Calculated properties

According to HSE06+D3, NOBrF4 [I4cm] (at 3 GPa) has a computed bandgap of 3.28 eV. According to DFT-PBEsol, Au3Ag3Sn2 [P-6m2] has a lowest optical-branch frequency at the BZ center (negative for an imaginary mode) of 37.20 cm-1, a phonon resistivity ρph perpendicular to c at T = 300 K of 18.85 μΩ·cm, a phonon contribution to the c-axis resistivity at 300 K of 13.94 μΩ·cm, an electron-phonon mass enhancement parameter λ of 0.453 and a mean free path of electrons at 300 K of 8.944 nm. At the GW (G₀W₀@HSE06) level, tetragonal TlInCd2F4Cl2 [I4mm] shows a computed min. direct gap of 4.879 eV. At the DFT-PBEsol level, tetragonal CaMgSi2N4 [I-4] shows a B0 of 146 GPa. According to PET-MAD-S 1.6 (machine-learned potential), trigonal TlCdRhCl6 [P312] has a lowest optical-branch frequency at the BZ center (negative for an imaginary mode) of 24.85 cm-1. At the MACE-MPA-0 (machine-learned potential) level, orthorhombic Mg2Cd4S5Se [Pmm2] shows a G_Hill of 32.82 GPa, a Young's modulus (Voigt–Reuss–Hill average) of 85.07 GPa, a Poisson's ratio νH in the Hill approximation of 0.296, a longitudinal wave velocity of the polycrystalline aggregate of 4.762 km s⁻¹, a polycrystalline transverse sound velocity of 2.563 km s⁻¹ and a θD^el of 311.6 K. According to DFT-r2SCAN, cubic YPdLi4 [F-43m] has a density of 3.557 g/cm3, a mean NN distance of 2.750 Å, a length of lattice vector a of 7.469 Å and a mean distance between the lithium site and the 6 closest atoms of 2.641 Å. According to DFT-HSE06, orthorhombic NbWCN [Pmn21] (remark: doubtful: it includes the strain energy of another functional's geometry) has a formation energy of -0.66 eV per atom. At the DFT-HSE06 level, hexagonal Au2SbTe [P-6m2] shows a computed bandgap of 0.00 eV. According to DFT (LDA), rhombohedral Al3B2P3As2 [R3m] has a cell volume per atom of 17.4 Å3/atom. According to DFT-r2SCAN, trigonal RuAg [P3m1] has a total magnetic moment per atom of 0.18 μ_B/atom. At the DFT-r2SCAN level, rhombohedral MgHfO3 (magnesium hafnate) [R-3] shows an average electron effective mass of 2.13 mₑ.